Computed values

Crystal & Functional & Shortest bond from adsorbate C to surface Sc [Å] & Longest C-C bond length within the adsorbate [Å] \\
\hline
cyclo[C(CH3)CH2CH2CH2CH2] adsorbed on Sc/Si-terminated ScSi(010) (axes c < a < b) & rev-vdW-DF2 & 2.36 & 1.55 \\